rev-vdW-DF2 predicts that O atom on ethylbenzene-precovered Mo(321), 1.2 PhEt per nm² (1.67 nm² cell, PhEt: ethylbenzene) has a shortest bond from adsorbate O to surface Mo of 1.94 Å.